ScNbGe$_4$ (I422)
functional: PET-OMat-S (machine-learned potential)
wavenumber of the lowest-lying optical phonon at the Brillouin zone centre (negative if imaginary): 75.53 cm-1

Hg2SSe (P-4m2)
functional: DFT (PBE)
remark: doubtful: the k-mesh, or the interpolation on it, may be too coarse
polycrystalline shear modulus in the Voigt-Reuss-Hill approximation: 13.38 GPa
VRH-averaged elastic modulus E: 36.60 GPa
second-order elastic constant C$_{11}$: 70.20 GPa
second-order elastic constant C$_{12}$: 27.37 GPa
second-order elastic constant C$_{13}$: 41.00 GPa
second-order elastic constant C$_{33}$: 56.17 GPa

ScSnGeSbSe5 (P3m1), +2% biaxial strain in the (0001) plane
functional: DFT-LDA
remark: doubtful: it includes the strain energy of another functional's geometry
total energy per atom referenced to zero strain: 25.31 meV atom⁻¹

InBAsSb (R3m)
functional: r²SCAN+rVV10
formation enthalpy: 0.11 eV atom⁻¹

NaVS$_2$ (P$\bar{3}$m1)
functional: DFT (PBE)
DOS near E$_F$ (about ±0.2 eV): 1.077 states/eV per atom
average electron speed at the Fermi level: 0.782 10⁵ m/s
near-E$_F$ spin polarization: 100 %
largest single-site spin moment (m$_{max}$): 1.786 μ_B
energy per atom referenced to the R3m structure: -9.08 meV atom⁻¹

SnGe (P6$_3$mc)
functional: DFT (PBEsol)
remark: doubtful
DOS near E$_F$ (about ±0.2 eV): 0.044 states/eV per atom

delta-AuSn (P63/mmc)
functional: PBE+D3(BJ)
Θ$_D$ (elastic): 164.8 K

Al3PAs2 (P3m1)
functional: MACE-MPA-0 (machine-learned potential)
volume per atom: 22.4 Å³ per atom